DFT results

PET-MAD-S 1.6 (machine-learned potential) gives Al3C4GaLu4 (Cm) a transverse speed of sound in a polycrystal of 3.394 km/s and an elastic Debye temperature of 449.0 K.

PET-MAD-S 1.6 (machine-learned potential) gives CdIn4La4Mg4Zn3 (P-43m) a transverse speed of sound in a polycrystal of 1.651 km/s and an elastic Debye temperature of 190.7 K.

r2SCAN meta-GGA gives As2MgSb2Si2Zn (C2) a transverse speed of sound in a polycrystal of 2.707 km/s and an elastic Debye temperature of 304.7 K.

MACE-MPA-0+D3(BJ) (machine-learned potential) predicts that Ge2Mg3O12Si2Zn (P1) has a transverse speed of sound in a polycrystal of 4.123 km/s and an elastic Debye temperature of 618.1 K.

DFT (PBEsol) predicts that Cd2LaMg4Y (P4/mmm) has a transverse speed of sound in a polycrystal of 2.391 km/s and an elastic Debye temperature of 276.7 K.

PET-OMat-S (machine-learned potential) gives Mn4VFeGe2N2 (I422) a transverse speed of sound in a polycrystal of 2.972 km/s and an elastic Debye temperature of 439.2 K.

r2SCAN meta-GGA predicts that HgMgSe3TeZn2 (P1) has a transverse speed of sound in a polycrystal of 1.915 km/s and an elastic Debye temperature of 214.0 K.

MACE-MPA-0 (machine-learned potential) gives AgCdS4TlZn (I-4) a transverse speed of sound in a polycrystal of 1.687 km/s and an elastic Debye temperature of 194.4 K.